DFT results

r²SCAN + spin-orbit coupling predicts that Ba2As6O11 (P1) has a VB spin splitting of 0.00 meV and a conduction-band spin splitting of 8 meV.
r²SCAN + spin-orbit coupling predicts that Rb2SiTe3 (C2/m) has a VB spin splitting of 0.00 meV, a coefficient α of the SOC-induced valence-band spin splitting of 0.00 eV Å, a conduction-band spin splitting of 0.00 meV and a conduction-band spin-splitting coefficient α of 0.00 eV Å.
r²SCAN + spin-orbit coupling predicts that Ba2CdAsP (Cmc21) has a VB spin splitting of 0.00 meV, a coefficient α of the SOC-induced valence-band spin splitting of 0.08 eV Å, a conduction-band spin splitting of 0.00 meV and a conduction-band spin-splitting coefficient α of 0.10 eV Å.
r²SCAN + spin-orbit coupling predicts that NaLi2ScBr6 (C2) has a VB spin splitting of 0.00 meV, a coefficient α of the SOC-induced valence-band spin splitting of 0.05 eV Å and a conduction-band spin splitting of 0.00 meV.
r²SCAN + spin-orbit coupling predicts that Mg3(AsO4)2 (I-4) has a VB spin splitting of 0.00 meV and a conduction-band spin splitting of 0.00 meV.
r²SCAN + spin-orbit coupling gives RbKF2 (R-3m) a VB spin splitting of 0.00 meV, a coefficient α of the SOC-induced valence-band spin splitting of 0.00 eV Å, a conduction-band spin splitting of 0.00 meV and a conduction-band spin-splitting coefficient α of 0.00 eV Å.
r²SCAN + spin-orbit coupling gives K2SbClF6 (P1) a VB spin splitting of 0.00 meV and a conduction-band spin splitting of 0.00 meV.
r²SCAN + spin-orbit coupling gives LiTlO (R-3m) a VB spin splitting of 0.00 meV, a coefficient α of the SOC-induced valence-band spin splitting of 0.00 eV Å, a conduction-band spin splitting of 0.00 meV and a conduction-band spin-splitting coefficient α of 0.00 eV Å.
r²SCAN + spin-orbit coupling gives LiLuSe2 (R-3m) a VB spin splitting of 0.00 meV, a coefficient α of the SOC-induced valence-band spin splitting of 0.00 eV Å, a conduction-band spin splitting of 0.00 meV and a conduction-band spin-splitting coefficient α of 0.00 eV Å.
r²SCAN + spin-orbit coupling gives Rb2LaYS4 (P2/m) a VB spin splitting of 0.00 meV, a coefficient α of the SOC-induced valence-band spin splitting of 0.00 eV Å, a conduction-band spin splitting of 0.00 meV and a conduction-band spin-splitting coefficient α of 0.00 eV Å.
r²SCAN + spin-orbit coupling predicts that Bi2S3 (R-3c) has a VB spin splitting of 0.00 meV, a coefficient α of the SOC-induced valence-band spin splitting of 0.00 eV Å, a conduction-band spin splitting of 0.00 meV and a conduction-band spin-splitting coefficient α of 0.00 eV Å.
r²SCAN + spin-orbit coupling predicts that NaBiO2 (C2/c) has a VB spin splitting of 0.00 meV, a coefficient α of the SOC-induced valence-band spin splitting of 0.00 eV Å, a conduction-band spin splitting of 0.00 meV and a conduction-band spin-splitting coefficient α of 0.00 eV Å.
r²SCAN + spin-orbit coupling predicts that PtGeAs (Pbca) has a VB spin splitting of 0.00 meV, a coefficient α of the SOC-induced valence-band spin splitting of 0.00 eV Å, a conduction-band spin splitting of 0.00 meV and a conduction-band spin-splitting coefficient α of 0.00 eV Å.
r²SCAN + spin-orbit coupling gives NaZnAlF6 (P-31c) a VB spin splitting of 0.00 meV, a coefficient α of the SOC-induced valence-band spin splitting of 0.00 eV Å, a conduction-band spin splitting of 0.00 meV and a conduction-band spin-splitting coefficient α of 0.00 eV Å.
r²SCAN + spin-orbit coupling gives NaBaY(BO3)2 (R-3) a VB spin splitting of 0.00 meV, a coefficient α of the SOC-induced valence-band spin splitting of 0.00 eV Å, a conduction-band spin splitting of 0.00 meV and a conduction-band spin-splitting coefficient α of 0.00 eV Å.
r²SCAN + spin-orbit coupling predicts that C32H20N4 (P-1) has a VB spin splitting of 0.00 meV, a coefficient α of the SOC-induced valence-band spin splitting of 0.00 eV Å, a conduction-band spin splitting of 0.00 meV and a conduction-band spin-splitting coefficient α of 0.00 eV Å.
r²SCAN + spin-orbit coupling predicts that Zr2RuPtSb2 (I-42d) has a VB spin splitting of 0.00 meV and a conduction-band spin splitting of 0.00 meV.
r²SCAN + spin-orbit coupling predicts that Cs2SnSbH (P2_1/m) has a VB spin splitting of 0.00 meV, a coefficient α of the SOC-induced valence-band spin splitting of 0.00 eV Å, a conduction-band spin splitting of 0.00 meV and a conduction-band spin-splitting coefficient α of 0.00 eV Å.
r²SCAN + spin-orbit coupling predicts that KNaPb2Cl6 (R3) has a VB spin splitting of 7 meV, a coefficient α of the SOC-induced valence-band spin splitting of 0.18 eV Å, a conduction-band spin splitting of 220 meV and a conduction-band spin-splitting coefficient α of 1.1 eV Å.
r²SCAN + spin-orbit coupling gives RbLaW2O8 (C2/m) a VB spin splitting of 0.00 meV, a coefficient α of the SOC-induced valence-band spin splitting of 0.00 eV Å, a conduction-band spin splitting of 0.00 meV and a conduction-band spin-splitting coefficient α of 0.00 eV Å.
r²SCAN + spin-orbit coupling gives Cs2CO3 (Pnma) a VB spin splitting of 0.00 meV, a coefficient α of the SOC-induced valence-band spin splitting of 0.00 eV Å, a conduction-band spin splitting of 0.00 meV and a conduction-band spin-splitting coefficient α of 0.00 eV Å.
r²SCAN + spin-orbit coupling predicts that C9H18AgClN6S3 (R3c) has a VB spin splitting of 0.00 meV and a conduction-band spin splitting of 0.00 meV.
r²SCAN + spin-orbit coupling predicts that Cs2NaCaBr5 (Cmc2_1) has a VB spin splitting of 0.00 meV and a conduction-band spin splitting of 0.00 meV.
r²SCAN + spin-orbit coupling predicts that Ba2VN3 (Cmcm) has a VB spin splitting of 0.00 meV, a coefficient α of the SOC-induced valence-band spin splitting of 0.00 eV Å, a conduction-band spin splitting of 0.00 meV and a conduction-band spin-splitting coefficient α of 0.00 eV Å.